polar orthorhombic (Pca21) HfO2 with Al on 6.25% of the cation sites and compensating vacancies on 1.56% of the O sites, clamped to the polar phase's (001) plane at -2% biaxial strain, in its own lowest orientation, one quasi-random Hf30Al2O63 cell; r2SCAN (remark: not checked against measurements); shortest edge of the pseudocubic cell: 4.910 Å; middle edge of the pseudocubic cell: 5.139 Å; longest edge of the pseudocubic cell: 5.260 Å
t-phase ZrO$_2$ (space group P42/nmc) with 6.25 cation% Ge, lattice-matched to the polar phase's (111) plane under +3% biaxial strain, own minimum-energy orientation, cation disorder from a single Zr$_{30}$Ge$_2$O$_{64}$ SQS; PBEsol (remark: not checked against measurements; the tetragonal cell is distorted, and is tetragonal only on average); shortest edge of the pseudocubic cell: 5.093 Å; middle edge of the pseudocubic cell: 5.136 Å; longest edge of the pseudocubic cell: 5.251 Å